When Sn4Ag4AuCu7 (P-43m, cubic) is calculated with PET-OMat-S (machine-learned potential) (remark: doubtful: the cell and its end members may not have kept one structure), the enthalpy of mixing ΔH_mix from the Fm-3m end members Cu2AgSn and Au2AgSn is 10.24 meV/atom.